compound  symmetry  case  theory  approximate Ti share of the projected DOS at the Fermi level [%]  approximate Si share of the projected DOS at the Fermi level [%]  approximate Sn share of the projected DOS at the Fermi level [%]
TiSi₂  Fddd  randomly distributed substitutional Sn on Si sites, 11.9 defects per 100 lattice sites, i.e. 18% of the Si sublattice  r²SCAN on PBEsol geometries  78  13  9